Relaxed structures from a DFT study of Zn on Si's site next to interstitial F in Si (Fd-3m)

They can include metastable forms and reference structures, such as a clean host or a free molecule. Learned potentials proposed many of the starting structures, and made any amorphous part.

A periodic cell (FSi255Zn, charge +1), relaxed in HSE06:
257
Lattice="-10.8781 10.8781 10.8781 10.8781 -10.8781 10.8781 10.8781 10.8781 -10.8781" pbc="T T T"
Si 9.519 9.523 -9.519
Si 10.894 8.176 -8.162
Si 9.547 6.829 -6.796
Si 6.8 14.951 -6.798
Si 10.886 5.445 -5.441
Si 5.444 5.458 -5.431
Si 8.155 8.162 -5.445
Si 5.446 16.304 -5.431
Si 9.537 4.093 -4.066
Si 14.962 4.08 -4.078
Si 6.801 6.811 -4.07
Si 12.239 6.805 -4.084
Si 9.506 9.524 -4.089
Si 6.772 12.241 -4.103
Si 4.073 14.952 -4.074
Si 8.116 10.875 -2.757
Si 5.444 2.727 -2.701
Si 10.886 2.717 -2.713
Si 16.318 2.72 -2.72
Si 8.157 5.442 -2.716
Si 13.583 5.435 -2.723
Si 5.434 8.162 -2.715
Si 10.861 8.154 -2.735
Si 2.718 10.877 -2.718
Si 5.434 13.595 -2.72
Si 2.72 16.293 -2.693
Si 4.08 1.362 -1.353
Si 14.96 1.358 -1.36
Si 12.239 4.074 -1.353
Si 4.077 6.794 -1.364
Si 9.513 6.801 -1.357
Si 14.963 6.789 -1.37
Si 1.36 9.514 -1.362
Si 6.792 9.52 -1.359
Si 12.196 9.544 -1.393
Si 4.077 12.236 -1.358
Si 9.451 12.248 -1.422
Si 6.789 14.962 -1.363
Si 4.077 17.675 -1.354
Si 1.355 20.396 -1.355
Si 9.547 1.363 -1.329
Si 6.801 4.089 -1.348
Si 1.359 14.941 -1.343
Si 10.793 10.902 -0.074
Si 5.439 -0.002 0.003
Si 10.894 -0.004 0.018
Si 16.315 0 0.003
Si 2.716 2.722 0
Si 8.155 2.713 0.004
Si 13.6 2.715 0.002
Si 5.434 5.443 0.004
Si 10.861 5.423 -0.004
Si 16.308 5.44 0.011
Si 13.5 8.132 -0.026
Si 2.719 8.156 -0.002
Si 8.154 8.16 0.002
Si 0.004 10.876 -0.001
Si 5.436 10.879 0.001
Si 2.721 13.589 0.01
Si 8.146 13.602 -0.006
Si 0.004 16.318 0
Si 4.076 -1.358 1.36
Si 9.519 -1.36 1.365
Si 14.954 -1.36 1.361
Si 1.356 1.364 1.358
Si 6.795 1.356 1.363
Si 12.244 1.359 1.369
Si 17.677 1.359 1.358
Si 4.075 4.08 1.36
Si 9.506 4.069 1.366
Si 14.955 4.072 1.365
Si 1.36 6.797 1.356
Si 6.792 6.799 1.362
Si 12.196 6.766 1.386
Si -1.354 9.522 1.364
Si 4.078 9.517 1.359
Si 9.514 9.519 1.361
Si 1.361 12.233 1.364
Si 6.795 12.239 1.359
Si -1.352 14.962 1.362
Si 4.079 14.956 1.362
Si 1.362 17.679 1.361
Si 5.437 -2.717 2.719
Si 10.875 -2.72 2.725
Si 16.317 -2.717 2.718
Si 2.717 0.004 2.718
Si 8.157 -0.002 2.721
Si 13.595 -0.002 2.724
Si 19.036 0.001 2.718
Si -0.004 2.723 2.72
Si 5.423 2.706 2.717
Si 10.875 2.716 2.721
Si 16.319 2.715 2.721
Si -2.718 5.438 2.73
Si 2.718 5.44 2.719
Si 8.116 5.401 2.717
Si 13.59 5.424 2.724
Si 10.793 8.084 2.744
Si 0.004 8.158 2.718
Si 5.436 8.16 2.721
Si -2.703 10.887 2.728
Si 2.721 10.878 2.72
Si 8.151 10.875 2.716
Si 0.006 13.6 2.72
Si 5.438 13.599 2.722
Si 2.721 16.318 2.719
Si -2.671 16.365 2.714
Si 4.082 -4.08 4.078
Si 14.958 -4.073 4.081
Si 1.366 -1.35 4.079
Si 6.799 -1.362 4.079
Si 12.234 -1.362 4.084
Si 17.673 -1.357 4.075
Si -1.362 1.361 4.076
Si 4.071 1.355 4.079
Si 9.516 1.357 4.08
Si 14.949 1.36 4.075
Si 1.358 4.082 4.077
Si 6.772 4.055 4.082
Si 12.228 4.072 4.088
Si 9.451 6.737 4.09
Si -1.355 6.802 4.079
Si 4.077 6.8 4.077
Si 14.945 6.769 4.098
Si -4.058 9.544 4.101
Si 1.361 9.523 4.075
Si 6.795 9.517 4.081
Si -1.347 12.248 4.09
Si 4.081 12.239 4.081
Si 9.532 12.221 4.063
Si -3.996 15.044 4.109
Si 1.364 14.96 4.08
Si 12.152 9.315 4.173
Si 5.44 -5.44 5.439
Si 2.722 -2.718 5.435
Si 8.157 -2.722 5.441
Si 13.594 -2.719 5.442
Si -0.003 0.001 5.436
Si 5.441 0.001 5.435
Si 10.874 0.001 5.443
Si 16.301 -0.002 5.426
Si -2.719 2.717 5.439
Si 2.717 2.721 5.436
Si 8.159 2.719 5.437
Si 13.595 2.716 5.441
Si 0.001 5.441 5.437
Si 5.434 5.439 5.437
Si 10.873 5.435 5.446
Si -2.712 8.155 5.446
Si 2.721 8.168 5.431
Si 8.146 8.152 5.443
Si 10.872 10.846 5.431
Si 0.006 10.878 5.442
Si 5.438 10.88 5.44
Si 2.719 13.599 5.441
Si 13.612 8.105 5.499
Si -2.692 13.614 5.456
Si -5.326 10.887 5.571
Si 6.797 -4.08 6.801
Si 12.236 -4.089 6.792
Si 4.076 -1.354 6.791
Si 9.516 -1.366 6.801
Si 14.954 -1.36 6.799
Si 1.35 1.368 6.792
Si 6.8 1.36 6.793
Si 12.236 1.357 6.802
Si -1.362 4.084 6.794
Si 4.073 4.084 6.794
Si 9.516 4.074 6.804
Si -4.08 6.799 6.801
Si 1.359 6.815 6.783
Si 6.789 6.796 6.804
Si 12.238 6.765 6.839
Si -6.794 9.523 6.819
Si -1.352 9.521 6.804
Si 4.079 9.521 6.798
Si 9.507 9.51 6.807
Si 1.364 12.238 6.802
Si 6.803 12.238 6.795
Si -6.788 14.95 6.792
Si -3.996 12.267 6.885
Si 2.712 0.004 8.144
Si 5.446 2.728 8.146
Si 2.72 5.465 8.135
Si 8.158 -5.439 8.159
Si 13.598 -5.446 8.152
Si 5.43 -2.708 8.16
Si 10.878 -2.725 8.157
Si 8.16 0.01 8.158
Si -0.005 2.726 8.155
Si 10.879 2.718 8.161
Si -2.72 5.439 8.16
Si 8.158 5.44 8.159
Si -5.434 8.155 8.168
Si 0.004 8.159 8.16
Si 5.436 8.161 8.16
Si 10.876 8.157 8.164
Si -8.158 10.878 8.17
Si -2.671 10.872 8.207
Si 2.721 10.877 8.16
Si 8.151 10.878 8.163
Si 6.797 -6.796 9.518
Si 12.236 -6.806 9.508
Si 9.516 -4.079 9.519
Si 6.801 -1.361 9.517
Si 4.067 1.378 9.489
Si 9.523 1.36 9.521
Si 1.36 4.12 9.484
Si 6.798 4.081 9.519
Si -1.361 6.803 9.517
Si 4.077 6.804 9.517
Si 9.517 6.798 9.522
Si -4.074 9.518 9.527
Si 1.362 9.519 9.52
Si 6.794 9.518 9.521
Si 2.734 2.779 10.825
Si 10.875 -10.873 10.878
Si 8.157 -8.157 10.876
Si 10.878 -5.441 10.873
Si 8.157 -2.711 10.887
Si 5.439 0.059 10.873
Si 8.166 2.726 10.875
Si -5.442 5.441 10.881
Si -0.002 5.444 10.876
Si 5.444 5.449 10.875
Si -8.16 8.16 10.879
Si -2.718 8.157 10.884
Si 2.718 8.16 10.879
Si 8.16 8.164 10.877
Si 4.244 -1.576 12.022
Si 1.274 1.453 12.034
Si 9.516 -6.796 12.232
Si 6.801 -4.081 12.237
Si -1.371 4.087 12.23
Si 4.085 4.1 12.242
Si -4.084 6.801 12.238
Si 1.355 6.803 12.238
Si 6.804 6.808 12.238
Si 6.82 1.382 12.263
Zn 2.074 -0.301 13.297
Si -0.006 2.712 13.566
Si 5.552 2.851 13.607
Si -2.727 5.443 13.597
Si 2.72 5.45 13.598
Si 5.439 -2.725 13.657
F 3.888 0.417 14.014
Si 1.362 4.064 14.929
Si -4.075 4.075 14.958
Si -1.36 6.792 14.958
Si 4.393 1.538 15.136
Si -2.708 2.711 16.308
Si 2.716 2.707 16.304
Si 0.004 5.424 16.307
Si 1.362 1.332 17.662
Si -1.358 4.074 17.671
Si 0.004 2.709 19.022
Si -1.36 1.36 20.39

A periodic cell (FSi255Zn, net moment 1 μB), relaxed in HSE06:
257
Lattice="-10.8781 10.8781 10.8781 10.8781 -10.8781 10.8781 10.8781 10.8781 -10.8781" pbc="T T T"
Si 9.52 9.522 -9.52
Si 10.897 8.178 -8.162
Si 8.158 10.88 -8.161
Si 9.55 6.83 -6.797
Si 10.889 5.445 -5.442
Si 5.448 5.461 -5.429
Si 8.158 8.164 -5.446
Si 5.44 16.312 -5.439
Si 4.093 4.093 -4.065
Si 9.54 4.092 -4.066
Si 6.804 6.813 -4.069
Si 12.242 6.801 -4.084
Si 9.51 9.522 -4.088
Si 6.774 12.24 -4.103
Si 4.076 14.955 -4.077
Si 8.12 10.876 -2.757
Si 5.448 2.729 -2.698
Si 10.889 2.716 -2.713
Si 2.72 5.445 -2.713
Si 8.161 5.443 -2.716
Si 13.593 5.415 -2.744
Si 5.436 8.165 -2.714
Si 10.868 8.156 -2.733
Si 2.717 10.878 -2.719
Si 5.435 13.597 -2.722
Si 2.718 16.298 -2.701
Si 4.081 1.361 -1.354
Si 14.96 1.359 -1.361
Si 12.242 4.075 -1.357
Si 4.078 6.802 -1.356
Si 9.517 6.801 -1.357
Si 14.954 6.765 -1.394
Si 6.795 9.521 -1.359
Si 12.208 9.529 -1.379
Si 4.078 12.236 -1.359
Si 9.459 12.241 -1.416
Si 6.793 14.96 -1.362
Si 4.078 17.675 -1.358
Si 1.357 20.395 -1.358
Si 9.55 1.361 -1.329
Si 6.804 4.09 -1.345
Si 1.36 14.944 -1.348
Si 13.542 8.099 -0.06
Si 10.805 10.901 -0.069
Si 5.439 -0.003 0.002
Si 10.897 -0.004 0.019
Si 16.315 0 0.002
Si 2.717 2.722 0
Si 8.158 2.713 0.005
Si 13.603 2.718 0.002
Si 5.436 5.444 0.006
Si 10.868 5.426 -0.003
Si 2.718 8.16 0.001
Si 8.157 8.161 0.002
Si -0.001 10.876 0
Si 5.438 10.88 0.001
Si 2.721 13.59 0.007
Si 8.152 13.601 -0.006
Si 0.003 16.316 -0.001
Si 4.077 -1.36 1.36
Si 9.52 -1.361 1.364
Si 14.955 -1.36 1.36
Si 1.359 1.361 1.358
Si 6.796 1.355 1.363
Si 12.247 1.361 1.369
Si 17.677 1.36 1.358
Si 4.076 4.079 1.361
Si 9.51 4.07 1.363
Si 14.957 4.079 1.362
Si 1.358 6.797 1.357
Si 6.795 6.799 1.362
Si 12.208 6.779 1.37
Si -1.36 9.52 1.362
Si 4.08 9.517 1.359
Si 9.52 9.517 1.358
Si 1.36 12.233 1.362
Si 6.799 12.239 1.358
Si -1.355 14.958 1.358
Si 4.081 14.956 1.36
Si 1.362 17.677 1.359
Si 5.437 -2.717 2.719
Si 10.877 -2.722 2.723
Si 16.317 -2.718 2.717
Si 2.72 0.003 2.718
Si 8.158 -0.002 2.721
Si 13.598 -0.002 2.722
Si 0 2.72 2.719
Si 5.424 2.706 2.718
Si 10.878 2.718 2.722
Si 16.318 2.719 2.719
Si -2.716 5.435 2.719
Si 2.717 5.44 2.719
Si 8.12 5.401 2.718
Si 13.592 5.434 2.719
Si 10.805 8.09 2.742
Si -0.001 8.158 2.718
Si 5.438 8.159 2.721
Si -2.712 10.885 2.727
Si 2.721 10.875 2.716
Si 8.158 10.874 2.715
Si 0.004 13.599 2.718
Si 5.441 13.597 2.719
Si 2.722 16.317 2.718
Si -2.668 16.367 2.713
Si 4.082 -4.08 4.079
Si 14.959 -4.074 4.081
Si 1.369 -1.35 4.081
Si 6.799 -1.362 4.08
Si 12.237 -1.361 4.081
Si 17.674 -1.357 4.074
Si -1.36 1.361 4.077
Si 4.072 1.354 4.081
Si 9.518 1.358 4.08
Si 14.951 1.362 4.074
Si -4.077 4.077 4.078
Si 1.358 4.081 4.078
Si 6.774 4.056 4.081
Si 12.233 4.078 4.084
Si 9.459 6.742 4.083
Si -1.36 6.8 4.077
Si 4.078 6.799 4.078
Si 14.949 6.788 4.088
Si 12.157 9.362 4.142
Si -4.077 9.538 4.09
Si 1.36 9.52 4.074
Si 6.799 9.517 4.08
Si -1.351 12.244 4.085
Si 4.082 12.232 4.074
Si -3.991 15.047 4.109
Si 1.364 14.957 4.077
Si 2.725 -2.718 5.437
Si 8.159 -2.723 5.439
Si 13.595 -2.72 5.441
Si -0.001 0.003 5.437
Si 5.44 -0.001 5.439
Si 10.878 -0.001 5.439
Si 16.302 -0.001 5.425
Si -2.72 2.719 5.437
Si 2.717 2.72 5.438
Si 8.158 2.717 5.439
Si 13.595 2.719 5.44
Si -0.001 5.442 5.436
Si 5.435 5.437 5.438
Si 10.874 5.438 5.444
Si -2.722 8.159 5.437
Si 2.721 8.166 5.431
Si 8.152 8.152 5.442
Si 10.874 10.846 5.429
Si 0.004 10.877 5.44
Si 5.441 10.878 5.439
Si 2.72 13.588 5.429
Si 13.598 8.123 5.473
Si -2.689 13.614 5.456
Si -5.322 10.894 5.572
Si 6.797 -4.079 6.802
Si 12.236 -4.087 6.794
Si 4.079 -1.357 6.798
Si 9.52 -1.364 6.797
Si 14.954 -1.359 6.799
Si 1.355 1.364 6.798
Si 6.801 1.359 6.797
Si 12.236 1.359 6.8
Si -1.36 4.082 6.796
Si 4.076 4.081 6.797
Si 9.518 4.076 6.802
Si -4.081 6.799 6.797
Si 1.36 6.811 6.785
Si 6.793 6.796 6.802
Si 12.243 6.776 6.828
Si -6.798 9.524 6.808
Si -1.355 9.517 6.8
Si 4.081 9.519 6.797
Si 9.51 9.517 6.806
Si 1.364 12.235 6.799
Si 6.804 12.237 6.795
Si 4.083 14.943 6.784
Si -3.991 12.267 6.888
Si 2.718 5.458 8.139
Si 8.159 -5.441 8.157
Si 5.435 -2.714 8.163
Si 10.877 -2.724 8.157
Si 2.714 0 8.154
Si 8.162 0 8.154
Si -0.004 2.724 8.158
Si 5.44 2.72 8.153
Si 10.877 2.717 8.162
Si -2.721 5.44 8.157
Si 8.157 5.438 8.16
Si -5.438 8.158 8.161
Si 0.003 8.158 8.157
Si 5.437 8.159 8.16
Si 10.877 8.157 8.16
Si -8.157 10.879 8.166
Si -2.668 10.871 8.208
Si 2.722 10.877 8.159
Si 8.151 10.875 8.163
Si 5.442 13.596 8.156
Si 6.797 -6.796 9.519
Si 12.236 -6.804 9.511
Si 9.513 -4.078 9.519
Si 6.8 -1.351 9.519
Si 12.236 -1.362 9.517
Si 4.071 1.368 9.507
Si 9.518 1.358 9.52
Si 1.364 4.109 9.495
Si 6.797 4.078 9.518
Si -1.36 6.8 9.517
Si 4.078 6.8 9.517
Si 9.518 6.798 9.52
Si -4.076 9.516 9.524
Si 1.362 9.518 9.519
Si 6.794 9.519 9.522
Si 2.72 2.754 10.842
Si 10.877 -10.874 10.876
Si 8.159 -8.158 10.874
Si 5.435 -5.434 10.883
Si 10.877 -5.441 10.873
Si 8.152 -2.714 10.883
Si 5.43 0.02 10.876
Si 8.156 2.718 10.879
Si -5.441 5.441 10.878
Si -0.001 5.44 10.876
Si 5.44 5.442 10.877
Si -8.159 8.158 10.877
Si -2.718 8.157 10.882
Si 2.719 8.158 10.878
Si 8.16 8.162 10.876
Si 4.145 -1.517 12.08
Si 1.279 1.423 12.081
Si 9.52 -6.801 12.234
Si 6.8 -4.078 12.247
Si -1.368 4.086 12.236
Si 4.08 4.089 12.243
Si -4.084 6.802 12.238
Si 1.357 6.801 12.237
Si 6.802 6.805 12.236
Si 6.801 1.37 12.258
Zn 2.177 -0.407 13.19
Si 5.43 -2.721 13.618
Si -0.004 2.71 13.566
Si 5.556 2.852 13.613
Si -2.727 5.443 13.594
Si 2.721 5.447 13.598
F 3.802 0.505 14.104
Si -1.345 1.346 14.944
Si 1.36 4.067 14.933
Si -4.074 4.076 14.957
Si -1.36 6.793 14.957
Si 4.395 1.587 15.184
Si -2.709 2.71 16.307
Si 2.715 2.74 16.337
Si -5.436 5.437 16.316
Si 0.004 5.426 16.308
Si 1.36 1.336 17.665
Si -1.359 4.074 17.671
Si 0.004 2.71 19.024
Si -1.36 1.359 20.39

A periodic cell (FSi255Zn, charge -1), relaxed in HSE06:
257
Lattice="-10.8781 10.8781 10.8781 10.8781 -10.8781 10.8781 10.8781 10.8781 -10.8781" pbc="T T T"
Si 9.517 9.518 -9.519
Si 10.882 8.163 -8.159
Si 8.158 10.876 -8.157
Si 9.524 6.807 -6.8
Si 6.798 9.516 -6.798
Si 10.876 5.441 -5.439
Si 8.161 8.16 -5.436
Si 13.595 8.158 -5.441
Si 9.516 4.079 -4.08
Si 6.799 6.798 -4.082
Si 12.233 6.802 -4.08
Si 4.08 9.518 -4.08
Si 9.517 9.521 -4.075
Si 6.79 12.239 -4.087
Si 4.072 4.129 -4.031
Si 13.591 5.395 -2.767
Si 5.439 2.725 -2.721
Si 10.876 2.718 -2.72
Si 8.16 5.442 -2.717
Si 2.719 5.475 -2.684
Si 5.441 8.16 -2.718
Si 10.882 8.168 -2.709
Si 2.722 10.879 -2.721
Si 8.147 10.885 -2.729
Si 5.436 13.601 -2.723
Si 2.714 16.304 -2.704
Si 14.953 1.357 -1.359
Si 20.396 1.357 -1.359
Si 1.362 4.078 -1.359
Si 6.799 4.08 -1.358
Si 12.235 4.078 -1.361
Si 17.686 4.064 -1.368
Si 14.981 6.721 -1.44
Si 9.518 6.804 -1.356
Si 1.362 9.522 -1.359
Si 6.802 9.519 -1.361
Si 4.081 12.238 -1.36
Si 9.512 12.226 -1.369
Si 6.797 14.957 -1.361
Si 9.527 1.359 -1.349
Si 4.081 6.822 -1.337
Si 1.36 14.948 -1.349
Si 13.61 8.045 -0.107
Si 5.437 0.002 -0.004
Si 10.884 0 0.005
Si 16.304 -0.001 0.013
Si 2.722 2.718 -0.002
Si 8.16 2.722 0.001
Si 13.595 2.718 -0.002
Si 19.042 2.711 0.002
Si 0.009 5.432 0.001
Si 5.441 5.443 0.003
Si 10.881 5.444 0.004
Si 16.327 5.417 -0.012
Si 2.72 8.173 0.014
Si 8.164 8.167 0.008
Si 0.001 10.88 -0.002
Si 5.442 10.879 0
Si 2.719 13.591 0.006
Si -0.003 16.314 0.001
Si 2.716 19.038 -0.004
Si 9.518 -1.36 1.359
Si 14.952 -1.364 1.365
Si 4.066 -1.348 1.356
Si 1.359 1.36 1.356
Si 6.797 1.36 1.357
Si 12.239 1.36 1.363
Si 17.676 1.358 1.362
Si -1.347 4.066 1.359
Si 4.079 4.079 1.359
Si 9.517 4.082 1.36
Si 14.958 4.075 1.357
Si 1.361 6.799 1.362
Si 6.801 6.8 1.361
Si 12.242 6.802 1.367
Si -1.355 9.516 1.357
Si 4.083 9.524 1.366
Si 9.529 9.524 1.366
Si 1.359 12.236 1.364
Si 6.804 12.237 1.358
Si 4.079 14.957 1.359
Si 1.358 17.677 1.357
Si 5.418 -2.699 2.718
Si 16.316 -2.723 2.722
Si 2.713 0.005 2.719
Si 8.158 0.002 2.716
Si 13.6 0 2.717
Si 0.006 2.713 2.722
Si 5.433 2.714 2.719
Si 10.877 2.722 2.719
Si 16.318 2.719 2.72
Si -2.697 5.417 2.72
Si 2.721 5.438 2.721
Si 8.145 5.428 2.724
Si 13.599 5.435 2.717
Si 0 8.157 2.72
Si 5.442 8.159 2.722
Si 10.869 8.155 2.74
Si -2.716 10.875 2.716
Si 2.718 10.876 2.72
Si 8.164 10.882 2.723
Si -0.004 13.598 2.719
Si 5.44 13.595 2.714
Si -2.71 16.328 2.724
Si 2.717 16.316 2.716
Si 1.359 -1.356 4.079
Si 6.796 -1.356 4.076
Si 12.248 -1.364 4.068
Si -1.361 1.359 4.081
Si 4.074 1.359 4.079
Si 9.518 1.361 4.077
Si 14.955 1.36 4.078
Si -4.082 4.082 4.081
Si 1.359 4.08 4.081
Si 6.788 4.071 4.078
Si 12.236 4.08 4.081
Si -1.363 6.802 4.081
Si 4.08 6.798 4.08
Si 9.508 6.783 4.069
Si 14.94 6.805 4.081
Si 1.359 9.519 4.078
Si 6.804 9.518 4.08
Si -1.362 12.239 4.081
Si 4.082 12.229 4.071
Si -4.067 14.962 4.067
Si 1.357 14.957 4.078
Si 6.796 14.957 4.074
Si 4.074 17.678 4.076
Si 12.15 9.472 4.171
Si 10.879 -5.435 5.438
Si 8.165 -2.717 5.427
Si 13.602 -2.722 5.438
Si -0.001 0.001 5.442
Si 5.439 0.002 5.437
Si 10.898 0.003 5.417
Si 16.313 0 5.434
Si -2.722 2.721 5.439
Si 2.718 2.719 5.442
Si 8.156 2.721 5.438
Si 13.598 2.722 5.438
Si -0.003 5.441 5.44
Si 5.437 5.435 5.442
Si 10.876 5.442 5.441
Si -2.729 8.166 5.436
Si 2.719 8.161 5.435
Si 8.162 8.156 5.441
Si -0.003 10.877 5.438
Si 5.44 10.874 5.438
Si -2.724 13.598 5.44
Si 2.716 13.58 5.421
Si 8.154 13.594 5.438
Si -5.437 16.312 5.44
Si 5.436 16.309 5.426
Si 13.571 8.153 5.458
Si -5.438 10.906 5.457
Si 10.824 10.855 5.49
Si 6.81 -4.092 6.776
Si 12.24 -4.076 6.801
Si 4.081 -1.363 6.793
Si 9.55 -1.361 6.764
Si 1.359 1.359 6.803
Si 6.796 1.363 6.797
Si 12.241 1.361 6.797
Si -1.36 4.078 6.801
Si 4.076 4.079 6.803
Si 9.517 4.08 6.798
Si 14.954 4.083 6.799
Si -4.084 6.803 6.799
Si 1.358 6.806 6.792
Si 6.798 6.798 6.797
Si 12.243 6.781 6.815
Si -1.364 9.521 6.8
Si 4.079 9.516 6.799
Si 9.471 9.526 6.844
Si -4.064 12.231 6.815
Si 1.358 12.235 6.798
Si 6.794 12.236 6.801
Si 4.08 14.93 6.77
Si 5.454 -2.735 8.127
Si 8.211 0.007 8.103
Si 8.164 -5.445 8.152
Si 10.886 -2.716 8.154
Si 2.724 -0.005 8.157
Si 0 2.719 8.164
Si 5.43 2.714 8.169
Si 10.879 2.72 8.158
Si -2.723 5.441 8.157
Si 2.712 5.448 8.15
Si 8.155 5.436 8.161
Si -5.447 8.166 8.154
Si -0.004 8.161 8.156
Si 5.436 8.155 8.161
Si 10.872 8.157 8.157
Si -2.708 10.883 8.174
Si 2.718 10.875 8.158
Si 8.124 10.877 8.192
Si 5.434 13.59 8.154
Si 6.891 -1.388 9.424
Si 9.535 -4.091 9.509
Si 1.367 -1.35 9.532
Si 4.073 1.348 9.531
Si 9.52 1.362 9.517
Si 1.372 4.081 9.51
Si 6.793 4.078 9.523
Si -6.801 6.799 9.516
Si -1.359 6.799 9.517
Si 4.078 6.794 9.518
Si 9.517 6.798 9.519
Si -4.08 9.519 9.516
Si 1.359 9.516 9.518
Si 6.777 9.516 9.539
Si 12.236 9.518 9.513
Si -6.799 12.239 9.513
Si 5.57 -0.02 10.752
Si 8.183 -2.732 10.864
Si -0.004 0.028 10.89
Si -2.718 2.723 10.875
Si 2.692 2.717 10.892
Si 8.152 2.715 10.882
Si -5.443 5.442 10.876
Si -0.003 5.435 10.875
Si 5.43 5.431 10.887
Si -2.723 8.161 10.876
Si 2.718 8.154 10.878
Si 8.154 8.156 10.881
Si 10.878 10.875 10.876
Si 4.355 -1.624 11.925
Si 6.839 -4.119 12.221
Si 6.794 1.351 12.242
Si 1.238 1.477 12.232
Si -1.424 4.143 12.242
Si 4.072 4.066 12.244
Si 9.515 4.08 12.238
Si -4.11 6.829 12.236
Si 1.359 6.792 12.236
Si 6.797 6.794 12.239
F 3.376 -0.562 12.656
Si 5.497 -2.778 13.6
Si 5.437 2.722 13.618
Si -0.083 2.802 13.585
Si 2.715 5.432 13.601
Si -2.765 5.484 13.596
Si 0.002 8.156 13.592
Zn 2.261 0.451 14.069
Si 6.79 -1.342 14.959
Si -1.358 1.365 14.963
Si 1.353 4.078 14.964
Si -1.361 6.801 14.952
Si 4.079 6.792 14.958
Si 4.115 1.451 15.056
Si 5.432 -5.431 16.314
Si 2.739 2.778 16.375
Si 4.073 -1.355 17.668
Si 1.356 1.362 17.669
Si -1.356 4.075 17.672
Si 2.715 0.003 19.031
Si 0.003 2.715 19.036
